Zn on Si's site near the interface of pseudomorphic Si0.75Ge0.25 on Si(001), 2.0 Å into the Si from interface 1, Si coordination 4 | HSE06 hybrid DFT (remark: one site in one model; this method missed its lab check) | (0/-1) charge transition level above the VBM of Si$_{0.75}$Ge$_{0.25}$: 0.04 eV | E$_{CBM}$(Si$_{0.75}$Ge$_{0.25}$) − ε(0/-1): 0.87 eV | ε(0/-1) − E$_{VBM}$, Si: 0.30 eV | E$_C$ − E$_t$ (0/-1, Si): 0.83 eV | (-1/-2) charge transition level above the VBM of Si$_{0.75}$Ge$_{0.25}$: 0.41 eV | E$_{CBM}$(Si$_{0.75}$Ge$_{0.25}$) − ε(-1/-2): 0.51 eV
H_i near the HfO$_2$/SiO$_2$/Si$_{0.75}$Ge$_{0.25}$(001) interface (Si$_{0.75}$Ge$_{0.25}$ strained to Si), d = 1.3 Å from interface 1 (upper Si$_{0.75}$Ge$_{0.25}$(001)/a-SiO$_2$ interface) into amorphous SiO$_2$, q = +1: 1 Si neighbours, q = -1: 1 Si neighbours | TASK (remark: one site in one model; a metastable level in HSE06; its rebonding leaves an atom further out short of a bond; not converged with the cell's size; the same calculation in HSE06 missed its lab check) | (+1/0) charge transition level above the VBM of Si$_{0.75}$Ge$_{0.25}$: 0.08 eV